reconstruction of clean monoclinic HfO2(001) in which 2 F were then put in place of O at 5.7 per nm², recoil ejection of F from the surface, 1.06 nm² slab at 0 K, outermost F launched along the outward normal, 1 bond to substrate Hf by r2SCAN (remark: not checked against measurements) => energy required to fully detach neutral F without re-optimisation of any atomic positions 7.29 eV
HF/Si(100) at a coverage of 3.4 HF per nm² (starting from the clean p(2×2) buckled-dimer surface), recoil ejection of H from the surface, H bonded to 1 surface Si atom and 0.08 Å lower than the highest atom, initial velocity along the outward normal, 1.18 nm² supercell, T = 0 K by r²SCAN+rVV10 on r²SCAN geometries (remark: the same calculation in r2SCAN missed its lab check on differences between elements' cohesive energies) => energy required to fully detach neutral H without re-optimisation of any atomic positions 3.51 eV
F-modified α-Al2O3(0001) (O → 2 F, 2.9 nm⁻², from the bare surface), recoil ejection of F from the surface, T = 0 K, cell area A = 1.37 nm², outward recoil ⊥ surface, F bound to 2 substrate Al atoms, height −0.32 Å relative to the topmost atom by RPBE on r²SCAN geometries (remark: not checked against measurements) => energy required to fully detach neutral F without re-optimisation of any atomic positions 7.20 eV
initially bare Ge(100), with buckled dimers (p(2×2)), then modified (added O: 6.3 per nm²), recoil ejection of GeO from the surface, kick along the outward normal to the group GeO as a whole with ligands that it shared with its neighbours, which has 1 Ge-O and 1 O-Ge bonds to the surface and whose Ge is outermost, 1.28 nm² cell at 0 K by r2SCAN (remark: this method missed its lab check on differences between elements' cohesive energies) => neutral GeO removal energy at frozen geometry 5.75 eV
fluorinated rutile SnO2(110), with 4.7 terminal F and 4.7 bridging F per nm², recoil ejection of F from the surface, 1.29 nm² slab at 0 K, outermost F launched along the outward normal, 1 bond to substrate Sn by HSE06 on r²SCAN geometries (remark: not checked against measurements; not converged with the k-mesh) => energy required to fully detach neutral F without re-optimisation of any atomic positions 4.21 eV
initially bare cubic TaN(100), then modified (added F: 10.4 per nm²), recoil ejection of F from the surface, 0.77 nm² slab at 0 K, outermost F launched along the outward normal, 1 bond to substrate Ta by PBEsol on r²SCAN geometries (remark: not checked against measurements) => energy required to fully detach neutral F without re-optimisation of any atomic positions 6.12 eV
pristine Al(100) after an uptake of 3.1 Cl atoms nm⁻², recoil ejection of AlCl from the surface, kick along the outward normal to the group fragment of 1 Al and 1 Cl as a whole, which has 1 Al-Al and 2 Al-Cl bonds to the surface and whose Al lies 1.87 Å below the highest atom, 1.27 nm² cell at 0 K by r2SCAN (remark: this method missed its lab check on differences between elements' cohesive energies) => frozen-atom removal energy (to take neutral fragment of 1 Al and 1 Cl far away with every atom frozen) 3.01 eV
initially clean TiN(100) with 2.8 H atoms added per nm², recoil ejection of TiH from the surface, outward momentum normal to the surface imparted to the entire TiH moiety, attached via 5 Ti–N bonds with its Ti lying 1.74 Å beneath the topmost atom, 0.71 nm² simulation cell, 0 K by RPBE on r²SCAN geometries (remark: not checked against measurements) => neutral TiH removal energy at frozen geometry 7.80 eV
H-capped Si0.5Ge0.5(100)-(2×1) surface (one H per dimer atom) to which 3.3 O per nm² have been added, recoil ejection of SiO from the surface, whole-group outward normal kick of SiO (shared ligands counted), surface bonds 3 Si-Ge + 1 O-Si, Si depth 3.54 Å below the highest atom, 1.22 nm² cell at 0 K by RPBE on r²SCAN geometries (remark: not checked against measurements) => neutral SiO removal energy at frozen geometry 6.24 eV
Ru(0001), with a full layer of H in fcc hollows, recoil ejection of RuH from the surface, RuH incl. shared ligands, outward surface-normal kick, 9 Ru-Ru, 2 Ru-H, 2 H-Ru surface bonds, Ru 1.04 Å below the top atom, 1.01 nm² cell, 0 K by PBEsol on r²SCAN geometries (remark: the same calculation in r2SCAN missed its lab check on differences between elements' cohesive energies) => neutral RuH removal energy at frozen geometry 10.28 eV
amorphous SiO2 bearing OH, reconstructed and then loaded with 4.1 HF per square nanometre, recoil ejection of SiF2(OH) from the surface, surface-normal impulse toward the vacuum on all of SiF2(OH), linked to the slab by 1 Si–O bond, its Si located 2.76 Å below the uppermost atom, 1.45 nm² cell at 0 K by PBEsol on r²SCAN geometries (remark: not checked against measurements; a learned potential made the glass) => neutral SiF2(OH) removal energy at frozen geometry 7.29 eV
OH,H-passivated AlN(10-10) (1 OH per outermost Al, 1 H per outermost N), recoil ejection of NH from the surface, outward momentum normal to the surface imparted to the entire NH moiety, attached via 3 N–Al bonds with its N lying 2.25 Å beneath the topmost atom, 0.93 nm² simulation cell, 0 K by RPBE on r²SCAN geometries (remark: not checked against measurements) => neutral NH removal energy at frozen geometry 7.12 eV
NH2- and NH-bearing amorphous Si3N4 in reconstructed form, with HCl added at 3.4 per nm², recoil ejection of Cl from the surface, kick along the outward normal to the Cl atom, which has no covalent bonds to the surface and lies 1.36 Å below the highest atom, 1.16 nm² cell at 0 K by HSE06 on r²SCAN geometries (remark: not checked against measurements; it's an ion on the surface but leaves neutral, so this includes moving an electron; a learned potential made the glass) => energy required to fully detach neutral Cl without re-optimisation of any atomic positions 5.26 eV
originally bare monoclinic ZrO2(-111) on which O has been replaced by 2 F at 6.8 per nm², recoil ejection of ZrF from the surface, outward-normal kick to the whole ZrF group incl. shared ligands, 4 Zr-O, 3 Zr-F and 1 F-Zr bonds to the surface, Zr 2.95 Å below the highest atom, 1.33 nm² cell, 0 K by HSE06 on r²SCAN geometries (remark: not checked against measurements) => neutral ZrF removal energy at frozen geometry 19.99 eV
pristine Mo(110) after an uptake of 10.7 Cl atoms nm⁻², recoil ejection of Cl from the surface, 0.84 nm² slab at 0 K, outermost Cl launched along the outward normal, 1 bond to substrate Mo by PBEsol on r²SCAN geometries (remark: the same calculation in r2SCAN missed its lab check on differences between elements' cohesive energies) => energy required to fully detach neutral Cl without re-optimisation of any atomic positions 3.64 eV
initially bare GaAs(110), then modified (added Cl: 1.5 per nm²), recoil ejection of GaCl from the surface, kick along the outward normal to the group GaCl as a whole, which has 3 Ga-As bonds to the surface and whose Ga lies 1.79 Å below the highest atom, 1.35 nm² cell at 0 K by HSE06 on r²SCAN geometries (remark: not checked against measurements) => neutral GaCl removal energy at frozen geometry 3.51 eV
reconstructed β-Ga2O3(010) surface, free of adsorbates, recoil ejection of O from the surface, O on top of the slab, bound to the surface by 2 O-Ga bonds, kicked 50° off the outward normal along a random unobstructed azimuth, 1.37 nm² lateral cell, 0 K by r2SCAN (remark: not checked against measurements) => energy required to fully detach neutral O without re-optimisation of any atomic positions 6.33 eV
pristine Cu(110) after an uptake of 16.7 Cl atoms nm⁻², recoil ejection of Cu from the surface, surface-normal outward recoil, Cu with 2 Cu-Cu / 4 Cu-Cl bonds to the surface, 1.65 Å below the topmost atom, lateral cell 0.72 nm², 0 K by r2SCAN (remark: this method missed its lab check on differences between elements' cohesive energies) => energy required to fully detach neutral Cu without re-optimisation of any atomic positions 4.37 eV
chlorinated rutile TiO2(110), with 2.6 terminal Cl and 2.6 bridging Cl per nm², recoil ejection of O from the surface, kick along the outward normal to the O atom, which has 2 O-Ti bonds to the surface and lies 1.26 Å below the highest atom, 1.15 nm² cell at 0 K by HSE06 on r²SCAN geometries (remark: not checked against measurements) => energy required to fully detach neutral O without re-optimisation of any atomic positions 7.58 eV
pristine W(110) after an uptake of 1.2 O atoms nm⁻², recoil ejection of WO from the surface, kick along the outward normal to the group WO as a whole with ligands that it shared with its neighbours, which has 10 W-W and 2 O-W bonds to the surface and whose W lies 1.16 Å below the highest atom, 0.85 nm² cell at 0 K by r²SCAN+rVV10 on r²SCAN geometries (remark: the same calculation in r2SCAN missed its lab check on differences between elements' cohesive energies) => neutral WO removal energy at frozen geometry 13.17 eV
zinc-blende ZnS(110), with one H2S for each top Zn, a third of them split into SH and H, recoil ejection of Zn(SH) from the surface, outward momentum normal to the surface imparted to the entire Zn(SH) moiety, attached via 3 Zn–S bonds with its Zn lying 2.71 Å beneath the topmost atom, 1.22 nm² simulation cell, 0 K by RPBE on r²SCAN geometries (remark: not checked against measurements) => neutral Zn(SH) removal energy at frozen geometry 3.88 eV
fluorinated rutile GeO2(110), with 5.6 terminal F and 5.6 bridging F per nm², recoil ejection of Ge from the surface, outward normal kick, Ge site with 4 Ge-O and 2 Ge-F bonds to the surface, 1.96 Å down from the uppermost atom, 1.07 nm² surface cell at 0 K by HSE06 on r²SCAN geometries (remark: not checked against measurements) => energy required to fully detach neutral Ge without re-optimisation of any atomic positions 16.46 eV
GaN(0001) with θ(F) = 3/4 ML, 1 ML being one per top Ga, recoil ejection of F from the surface, 1.05 nm² slab at 0 K, outermost F launched along the outward normal, 1 bond to substrate Ga by r²SCAN+rVV10 on r²SCAN geometries (remark: not checked against measurements) => energy required to fully detach neutral F without re-optimisation of any atomic positions 5.60 eV